With OFR2, we obtain for tetragonal Co2Pt4AuCu (space group P4mm) a net magnetic moment μ of 0.6 μB/atom.
With DD-r2SCANH, we obtain for tetragonal Ca2GaNbO6 (space group I4/m) a computed min. direct gap of 6.059 eV.
With DFT-LDA, we obtain for wurtzite CdO (space group P63mc) (-1% uniaxial strain along [11-20]) a computed band-gap energy of 0.0 eV. As measured, unstrained CdO (phase not stated) has a band gap of 0.84 eV (low-temperature data where available).
Calculations on hexagonal CoPtFe6 (space group P-6m2) with r2SCAN meta-GGA (remark: not the ground state) yield a ΔEf of 0.0 eV per atom.
With HSE06+D3, we obtain for alpha-CO a computed band-gap energy of 8.0 eV.
With DFT (PBEsol), we obtain for monoclinic NaPbCoH6 (space group Cm) a computed band-gap energy of 1.4 eV.
With DFT (PBEsol), we obtain for rhombohedral GeSi7 (space group R-3m) (+2.4% biaxial strain in the (0001) plane) a V/N of 23 Å3/atom.
With SOGGA, we obtain for cubic Ca6AlSnO2 (space group Fm-3m) (+1.5% biaxial strain in the (001) plane) a V/N of 22 Å3/atom.
With DFT-LDA, we obtain for orthorhombic Si (space group Cmcm) a structural energy difference relative to the Pm-3m form of -4.77 meV atom⁻¹.
Calculations on wolframite-type ScTaO4 (space group P2/c) (+2.4% uniaxial strain along [010]) with vdW-DF-C09 (remark: doubtful) yield a CBM effective mass of 1.78 m0.
Calculations on cubic VRe2 (space group Fd-3m) with r2SCAN meta-GGA (remark: doubtful) yield a B0 of 263 GPa.
Calculations on cubic UIn3 (space group Pm-3m) with HSE06 hybrid DFT yield a near-Fermi-level density of states (DOS, window half-width ≈ 0.4 eV) of 0.311 states/eV per atom and a maximum site-projected spin moment of 2.574 μB. Experiment gives UIn3 (Pm-3m) an ordered moment of 1 μB (AuCu3 type, for U, neutron diffraction or Mössbauer).
With HSE06 hybrid DFT, we obtain for Pt2PbGe2 (space group P63/mmc) a near-Fermi-level density of states (DOS, window half-width ≈ 0.2 eV) of 0.296 states/eV per atom.
Calculations on tetragonal PbLiSeF (space group P4/nmm) with DFT (PBEsol) yield a ΔEf of -1.5 eV per atom.
With r2SCAN meta-GGA, we obtain for monoclinic Sr2Mg2ZnHg3Si4 (space group Cm) a mean bond length between the Hg site and its 7 nearest neighbours of 2.852 angstrom.
With vdW-DF2, we obtain for tetragonal Mn2PdFe9 (space group P4/mmm) (remark: doubtful: it includes the strain energy of another functional's geometry) a ΔEf of 0.2 eV per atom.